* monoclinic O11 Se2 V2 (P21/c): r²SCAN volume 15.1 Å³ per atom
* triclinic Cu1 Ge24 Mo1 P6 Si32 (P1): r²SCAN volume 20.9 Å³ per atom
* triclinic Ag1 In1 S5 Zn3 (P1): HSE volume 21.8 Å³ per atom
* orthorhombic Se4 Sn1 Zr1 (Imm2): r²SCAN volume 27.8 Å³ per atom